Computed values

When antiperovskite InLa3O (at 1.5 gigapascals) is calculated with r2SCAN, the volume is 26 Å³/atom.
We ran r2SCAN+SOC on Ga2PtRhTi2 [P-6m2] and found that its volume is 15 Å³/atom.